Calculated properties

CsTlCu₂Br₄ [#23] by r2SCAN meta-GGA -> density 4.671 g/cm³, mean distance to the nearest neighbour 2.551 Å, lattice constant a 7.859 Å, lattice constant b 8.413 Å, lattice constant c 8.430 Å, mean distance from the Br site to its first shell of neighbours 2.259 Å
SrO₂ [#15] by DFT (PBEsol) (remark: doubtful: the differences between the cells may be largely numerical noise or rounding) -> mean electron mass 1.02 m_e